- TiMo2PtS8 (P3m1), (0001) biaxial strain, ε = -2%: PBE+D3(BJ) density of states within about 0.4 eV of the Fermi energy 0.327 states/eV per atom, energy relative to the unstrained structure 9.824 meV per atom, mean in-plane stress σ∥ (positive = tensile) -4.487 GPa
- Hf3Nb2O10 (I4/mmm): DFT-r2SCAN density of states within about 0.4 eV of the Fermi energy 0.544 states/eV per atom
- Ti3Mo3Al2C4 (P3m1), at a pressure of 5 GPa: LAK density of states within about 0.4 eV of the Fermi energy 0.387 states/eV per atom
- NbMo2N3 (P-6m2): DFT-PBEsol density of states within about 0.4 eV of the Fermi energy 0.425 states/eV per atom
- HNiO2 (C2/m): DFT-PBEsol density of states within about 0.4 eV of the Fermi energy 0.396 states/eV per atom, highest spin moment of any atom 0.351 Bohr magnetons
- WMo3STe7 (Pm): DFT (LDA) density of states within about 0.4 eV of the Fermi energy 0.347 states/eV per atom
- Ru2Cl3Br3 (Pm), (001) biaxial strain, ε = +1%: r2SCAN+D3(BJ)-ATM (remark: doubtful) density of states within about 0.4 eV of the Fermi energy 0.577 states/eV per atom
- Ti2SiGe (P21/m), +1% biaxial strain in the (001) plane, other dimensions held: DFT-PBEsol density of states within about 0.4 eV of the Fermi energy 0.465 states/eV per atom, energy relative to the unstrained structure 3.319 meV per atom, mean in-plane stress σ∥ (positive = tensile) 3.394 GPa
- NaNb4O5F (P4/mmm), (001) biaxial strain, ε = +2%: SCAN density of states within about 0.4 eV of the Fermi energy 0.206 states/eV per atom
- HfSn3S8 (P4/mmm), at 5 GPa: DFT-r2SCAN density of states within about 0.4 eV of the Fermi energy 0.557 states/eV per atom
- Hf3NbO8 (Pmm2): DFT-r2SCAN (remark: doubtful) density of states within about 0.4 eV of the Fermi energy 0.307 states/eV per atom
- Ti6CN5 (C2/m): DFT-PBEsol density of states within about 0.4 eV of the Fermi energy 0.358 states/eV per atom